rhombohedral BiSb (space group R3m), (11-20) facet, 6.7 Å film | GGA-PBEsol | ionization energy 4.52 eV
rock-salt PbSe, (001) facet, 15.5 Å film | HSE06@PBE | electron affinity 3.67 eV; vs experiment: PbSe (Fm-3m): electron affinity = 4.2 eV